Simulation summary

Q: What does r2SCAN meta-GGA give for Zr5Ga [P4/mmm]?
A: The electric field gradient V_zz at Ga is -6.10 ×10²¹ V/m², the asymmetry parameter of the electric field gradient at Ga is 0.00, the magnitude of the Ga quadrupole coupling constant is 25.2 MHz and the highest ν_NQR(Ga) is 12.6 MHz.

Task: estimate the r2SCAN meta-GGA result for Ca3ZnGa3Ge2 [P-62m].
Answer: electric field gradient V_zz at Ge -15.6 ×10²¹ V/m², asymmetry parameter of the electric field gradient at Ge 0.00, magnitude of the Ge quadrupole coupling constant 74.1 MHz and highest ν_NQR(Ge) 12.3 MHz

Task: estimate the r²SCAN+rVV10 result for K2Se2S [Cmc21].
Answer: electric field gradient V_zz at Se 62.7 ×10²¹ V/m², asymmetry parameter of the electric field gradient at Se 0.03, electric field gradient V_zz at S -27.5 ×10²¹ V/m², asymmetry parameter of the electric field gradient at S 0.44, magnitude of the S quadrupole coupling constant 46.1 MHz and highest ν_NQR(S) 23.8 MHz

Q: What does r2SCAN meta-GGA give for YTi2CoIr [I4mm]?
A: The electric field gradient V_zz at Co is -4.03 ×10²¹ V/m², the asymmetry parameter of the electric field gradient at Co is 0.00, the magnitude of the Co quadrupole coupling constant is 40.9 MHz and the highest ν_NQR(Co) is 8.77 MHz.

Task: estimate the r2SCAN meta-GGA result for La3Cu4Ge4 [Immm].
Answer: electric field gradient V_zz at Cu -1.98 ×10²¹ V/m², asymmetry parameter of the electric field gradient at Cu 0.50, magnitude of the Cu quadrupole coupling constant 10.5 MHz and highest ν_NQR(Cu) 5.49 MHz

Q: What does r²SCAN+rVV10 give for Sr2CaS3 [P-3m1]?
A: The electric field gradient V_zz at Sr is -0.72 ×10²¹ V/m², the asymmetry parameter of the electric field gradient at Sr is 0.00, the magnitude of the Sr quadrupole coupling constant is 5.32 MHz, the highest ν_NQR(Sr) is 0.886 MHz, the electric field gradient V_zz at Ca is 0.50 ×10²¹ V/m² and the asymmetry parameter of the electric field gradient at Ca is 0.00.

Q: What does r2SCAN meta-GGA give for La2NiPdP2 [P-6m2]?
A: The electric field gradient V_zz at La is -4.26 ×10²¹ V/m², the asymmetry parameter of the electric field gradient at La is 0.00, the magnitude of the La quadrupole coupling constant is 21.2 MHz, the highest ν_NQR(La) is 4.54 MHz, the electric field gradient V_zz at Ni is 7.70 ×10²¹ V/m² and the asymmetry parameter of the electric field gradient at Ni is 0.00.

Q: What does r2SCAN meta-GGA give for ZnSbF5 [C2/c]?
A: The electric field gradient V_zz at Zn is 8.03 ×10²¹ V/m², the asymmetry parameter of the electric field gradient at Zn is 0.43, the magnitude of the Zn quadrupole coupling constant is 23.7 MHz, the highest ν_NQR(Zn) is 6.87 MHz, the electric field gradient V_zz at Sb is -25.1 ×10²¹ V/m² and the asymmetry parameter of the electric field gradient at Sb is 0.54.

Task: estimate the r²SCAN+U+rVV10 result for KCaNiCl6 [C2].
Answer: electric field gradient V_zz at K -1.03 ×10²¹ V/m², asymmetry parameter of the electric field gradient at K 0.38, magnitude of the K quadrupole coupling constant 1.50 MHz, highest ν_NQR(K) 0.770 MHz, electric field gradient V_zz at Ca 1.96 ×10²¹ V/m² and asymmetry parameter of the electric field gradient at Ca 0.82

Q: What does r2SCAN meta-GGA give for CsMn(SCN)3 [P21/c]?
A: The electric field gradient V_zz at Cs is -3.83 ×10²¹ V/m², the asymmetry parameter of the electric field gradient at Cs is 0.48, the magnitude of the Cs quadrupole coupling constant is 0.318 MHz and the highest ν_NQR(Cs) is 0.066 MHz.

Q: What does r²SCAN+rVV10 give for NiAuBi4 [C2/c]?
A: The electric field gradient V_zz at Ni is 0.79 ×10²¹ V/m², the asymmetry parameter of the electric field gradient at Ni is 0.45, the magnitude of the Ni quadrupole coupling constant is 3.08 MHz and the highest ν_NQR(Ni) is 1.59 MHz.

Q: What does r2SCAN meta-GGA give for Ba2Ag2Zn15 [R-3m]?
A: The electric field gradient V_zz at Ba is 1.88 ×10²¹ V/m², the asymmetry parameter of the electric field gradient at Ba is 0.00, the magnitude of the Ba quadrupole coupling constant is 10.7 MHz, the highest ν_NQR(Ba) is 5.37 MHz, the electric field gradient V_zz at Ag is 5.44 ×10²¹ V/m² and the asymmetry parameter of the electric field gradient at Ag is 0.00.